Crystal; Space group; Functional; Distance to the convex hull [meV per atom]; E_coh [eV per atom]; Mass density [g/cc]; Spin-orbit-corrected formation energy per atom [eV per atom]
Bi14O16(SeO4)5; #5; r2SCAN; 0.0; 3.82; 7.91; -1.031